DFT results

Within r2SCAN+rVV10, mixed H/Br-terminated Ge(100)-(2×1), made from the one-H-per-dimer-atom surface by replacing 4.7 H per nm² with Br (1.28 nm² cell) (remark: from a provisional projection) is found to have a mean ICOHP of the intact Ge–Ge back bonds before modification, for surface Ge bonded to 1 Br of the added atoms of -5.08 eV and a final-state average ICOHP of the unbroken back bonds to Ge of surface Ge atoms having 1 added Br neighbours of -4.98 eV.